Simulation summary

ωB97M-V/SMD//B3LYP-D4 run on the second intermediate in the aqueous cleavage of the Si-Si bond of SiH(SiH3)(OH)-SiH3 (a cluster model of silicon) by OH⁻ with N(CH3)4⁺, 3 further explicit waters, etchant at 1 mol/L, its parts already together, associative path; at this point: with the bond broken and a new group on the center finished: intrinsic atomic orbital charge on the central Si = 1.21 e, intrinsic atomic orbital charge on the leaving Si = -0.27 e
PBE0-D3(BJ)/SMD//B3LYP-D4 with no outer waters run on the aqueous conversion of [Ce(C10H13N2O8)(H2O)2] (distorted dodecahedral, doublet, ligand bound by 2 amine N and 4 carboxyl O, protonated at carboxyl O) to [Ce(C10H13N2O8)] (octahedral, doublet, ligand bound by 2 amine N and 4 carboxyl O, protonated at carboxyl O), balanced by liquid water; ligand, in any protonation state: ethylenediaminetetraacetate (remark: not checked against measurements) finished: standard Gibbs energy change at 25 °C = 10.7 kJ/mol
r²SCAN with a full core hole run on amorphous phase of InGaZnO4 (270 K/ps quench), O atom (neighbours Ga at 1.84 Å (which has 4 O), In at 2.10 Å (5 O), In at 2.13 Å (6 O)), sample 8, generated by quenching, no defect introduced, smeared by 1 eV, energy axis anchored to the peak position measured for ZnO (remark: such values missed their lab check; a learned potential made the glass) finished: onset of the O K-edge absorption (where the cross-section reaches 0.25 Mb) = 531.73 eV, centroid of the O K-edge absorption (over 528 to 548 eV) = 538.53 eV, peak energy of the O K-edge absorption (1st of 3 peaks) = 533.5 eV, peak energy of the O K-edge absorption (2nd of 3 peaks) = 536.4 eV, peak energy of the O K-edge absorption (3rd of 3 peaks) = 540.1 eV
DFT (r2SCAN) run on amorphous multicomponent oxide with In, Ga and Zn cations in a mole ratio of 3:2:1, 11 O atoms (those within 4 Å of the defect) at an O vacancy holding one H (charge -1; as H on metal; the missing O was bonded to 2 In and 1 Ga; nearest metals Ga at 1.9 Å, In at 2.3 Å, In at 2.3 Å, In at 3.3 Å and In at 3.5 Å) (remark: not checked against measurements; a learned potential made the glass; it may ionize in a larger cell; metals trap two of the electrons, and in HSE06 such forms are almost never as stable as charge +1; without the cell's charged background, about 0.2 eV higher per unit of positive charge) finished: mean initial-state O 1s binding-energy shift (relative to the same atoms without the defect) = 0.02 eV
PBEsol + Kubo-Greenwood run on Rh (space group Fm-3m), randomly placed Zn atoms on Rh sites, 5.8 per 100 lattice sites, atoms at rest, averaged over directions finished: residual resistivity = 18.5 μΩ cm, residual resistivity per defect concentration = 3.2 μΩ cm per % of sites
DFT (r2SCAN) run on amorphous indium-zinc oxide (1:1 In:Zn), In atom (with a share of the trapped electrons; neighbours O at 2.18, 2.23, 2.25 and 2.60 Å; nearest metal In at 3.07 Å; 1.58 Å from the defect) at an O vacancy with one H 2.2 Å away (charge -1; as H on metal; the missing O was bonded to 2 In and 1 Zn; the metals nearest to the vacant site are In at 1.6 Å, In at 1.8 Å, Zn at 2.3 Å, In at 3.2 Å and In at 3.3 Å) (remark: not checked against measurements; a learned potential made the glass; the structure isn't a minimum in HSE06; it may ionize in a larger cell; metals trap two of the electrons, and in HSE06 such forms are almost never as stable as charge +1; without the cell's charged background, about 0.2 eV higher per unit of positive charge; with the core hole its sign may differ) finished: initial-state In 1s binding-energy shift (relative to its element's mean in the defect-free film) = 0.32 eV, initial-state In 1s binding-energy shift (relative to the same atom without the defect) = 0.30 eV
LAK with a full core hole on r²SCAN geometries run on amorphous Ga-Zn oxide (Ga:Zn = 2:1), O atom (of a hydroxyl; neighbours Ga at 1.89 Å (which has 4 O), Ga at 2.14 Å (5 O); H at 0.979 Å; 0.98 Å from the defect) at interstitial H (charge +1; as a hydroxyl; nearest metals Ga at 2.3 Å, Ga at 2.6 Å, Ga at 2.7 Å, Ga at 3.1 Å and Ga at 3.3 Å), 1 eV broadening, energy scale calibrated to ZnO's measured peak (remark: such values missed their lab check; a learned potential made the glass; includes a lasting rearrangement of the glass) finished: onset of the O K-edge absorption (where the cross-section reaches 0.25 Mb) = 533.71 eV, centroid of the O K-edge absorption (over 528 to 548 eV) = 539.31 eV, peak energy of the O K-edge absorption (1st of 2 peaks) = 536.0 eV, peak energy of the O K-edge absorption (2nd of 2 peaks) = 539.5 eV
r²SCAN molecular dynamics run on GaP (space group No. 216), lattice P atom given an initial recoil energy, PKA bonded to 4 Ga, 144-atom supercell, 0 K, recoil along [0.75 0.4 1], 54° from the direction to a bonded neighbor, impact parameter 1.3 Å relative to the P atom 3.6 Å ahead finished: greatest kinetic energy of any other atom (after a recoil of 6.91 eV) = 1.3 eV, greatest kinetic energy of any other atom (after a recoil of 8.29 eV) = 1.1 eV, greatest kinetic energy of any other atom (after a recoil of 9.95 eV) = 1.6 eV, greatest kinetic energy of any other atom (after a recoil of 11.9 eV) = 1.0 eV, greatest kinetic energy of any other atom (after a recoil of 13.1 eV) = 2.1 eV, greatest kinetic energy of any other atom (after a recoil of 14.3 eV) = 1.2 eV